Calculated properties

- Li3GaN2 in Ia-3, -3% biaxial strain in the (110) plane, other dimensions held: r²SCAN average nearest-neighbor distance ⟨dNN⟩ 1.978 Å, shortest bond length from Li to its first coordination sphere 1.990 Å, first-shell Li bond distance (max.) 2.498 Å
- Y3Pt2Ni3 in P-62m, on the lattice of Y3Pt2Au3: r²SCAN average nearest-neighbor distance ⟨dNN⟩ 2.789 Å, average distance from the Ni site to its 12 nearest neighbors 3.142 Å
- PdPtLiZn in I4/mmm, on the lattice of PdPtAuZn: r²SCAN average nearest-neighbor distance ⟨dNN⟩ 2.677 Å, average distance from the Li site to its 12 nearest neighbors 2.844 Å
- Pd8AgAu in P2/m, on the lattice of Cu8AgAu: r²SCAN average nearest-neighbor distance ⟨dNN⟩ 2.585 Å, average distance from the Pd site to its 12 nearest neighbors 2.629 Å
- ordered Hf0.25Zr0.75Se3 in Cm, +3% uniaxial strain along [010], other dimensions held: HSE06+D3 average nearest-neighbor distance ⟨dNN⟩ 2.532 Å, shortest bond length from Se to its first coordination sphere 2.328 Å, first-shell Se bond distance (max.) 2.882 Å
- U3ReO12 in Im-3m, +2.25% biaxial strain in the (110) plane, other dimensions held: GGA-PBEsol average nearest-neighbor distance ⟨dNN⟩ 1.982 Å, shortest bond length from Re to its first coordination sphere 1.864 Å, first-shell Re bond distance (max.) 1.934 Å
- hexagonal diamond Si in P63/mmc, +0.75% shear strain between [0001] and [1-100]: HSE average nearest-neighbor distance ⟨dNN⟩ 2.349 Å, shortest bond length from Si to its first coordination sphere 2.348 Å, first-shell Si bond distance (max.) 2.369 Å
- LaYMgAl in P4mm, on the lattice of LaYAgAl: r²SCAN average nearest-neighbor distance ⟨dNN⟩ 3.142 Å, average distance from the Mg site to its 13 nearest neighbors 3.419 Å
- Ti3Sn in Pm-3m, +2.25% shear strain between [110] and [001]: r²SCAN average nearest-neighbor distance ⟨dNN⟩ 2.914 Å, shortest bond length from Ti to its first coordination sphere 2.914 Å, first-shell Ti bond distance (max.) 2.961 Å
- Ta2MoS6, sheet: r²SCAN average nearest-neighbor distance ⟨dNN⟩ 2.436 Å, height difference Δz between the highest and lowest atoms 3.087 Å, a 5.709 Å, average distance from the Ta site to its 6 nearest neighbors 2.461 Å
- Mn2IrIn in F-43m, on the lattice of Mn2CoIn: GGA-PBEsol average nearest-neighbor distance ⟨dNN⟩ 2.582 Å, average distance from the Ir site to its 8 nearest neighbors 2.582 Å
- Ni2CoPb in F-43m, on the lattice of Ni2CoSn: GGA-PBEsol average nearest-neighbor distance ⟨dNN⟩ 2.528 Å, average distance from the Pb site to its 8 nearest neighbors 2.528 Å
- CuZnInSe3 in Cm, on the lattice of CuZnGaSe3: r²SCAN average nearest-neighbor distance ⟨dNN⟩ 2.392 Å, average distance from the In site to its 4 nearest neighbors 2.569 Å
- SrEu4Ag5 in P4/mmm, on the lattice of SrCa4Ag5: GGA-PBEsol average nearest-neighbor distance ⟨dNN⟩ 3.172 Å, average distance from the Eu site to its 14 nearest neighbors 3.385 Å
- Nb3Si2 in P4/mbm, +1.6% biaxial strain in the (100) plane, other dimensions held: r²SCAN average nearest-neighbor distance ⟨dNN⟩ 2.560 Å, shortest bond length from Nb to its first coordination sphere 2.622 Å, first-shell Nb bond distance (max.) 2.720 Å
- InAl3P2SbAs in Cm, +2% biaxial strain in the (100) plane, other dimensions held: HSE average nearest-neighbor distance ⟨dNN⟩ 2.458 Å, shortest bond length from As to its first coordination sphere 2.480 Å, first-shell As bond distance (max.) 2.509 Å
- TiSi in P213, on the lattice of MnSi: r²SCAN average nearest-neighbor distance ⟨dNN⟩ 2.402 Å, average distance from the Ti site to its 13 nearest neighbors 2.609 Å
- ZnAlSbS in R3m, on the lattice of CdAlSbS: r²SCAN average nearest-neighbor distance ⟨dNN⟩ 2.495 Å, average distance from the Zn site to its 4 nearest neighbors 2.636 Å
- NbMo3Co3 in P-6m2, -2.25% uniaxial strain along [11-20], other dimensions held: r²SCAN average nearest-neighbor distance ⟨dNN⟩ 2.437 Å, shortest bond length from Nb to its first coordination sphere 2.710 Å, first-shell Nb bond distance (max.) 2.992 Å
- Pb2Sn6Se7S in Cm, +2% biaxial strain in the (010) plane, other dimensions held: r2SCAN+rVV10 average nearest-neighbor distance ⟨dNN⟩ 2.726 Å, shortest bond length from Se to its first coordination sphere 2.693 Å, first-shell Se bond distance (max.) 3.286 Å
- PtNi3SiGe in P-6m2, on the lattice of CoNi3SiGe: r²SCAN average nearest-neighbor distance ⟨dNN⟩ 2.287 Å, average distance from the Pt site to its 11 nearest neighbors 2.497 Å
- YPd5Se in P4/mmm, +3% uniaxial strain along [001], other dimensions held: r²SCAN average nearest-neighbor distance ⟨dNN⟩ 2.693 Å, shortest bond length from Pd to its first coordination sphere 2.603 Å, first-shell Pd bond distance (max.) 2.934 Å
- B2 VRu in Pm-3m, +2.4% uniaxial strain along [111], other dimensions held: r²SCAN average nearest-neighbor distance ⟨dNN⟩ 2.593 Å, shortest bond length from Ru to its first coordination sphere 2.593 Å, first-shell Ru bond distance (max.) 2.648 Å
- ScAl3BN5 in Cm, on the lattice of GaAl3BN5: HSE average nearest-neighbor distance ⟨dNN⟩ 1.761 Å, average distance from the Sc site to its 4 nearest neighbors 2.031 Å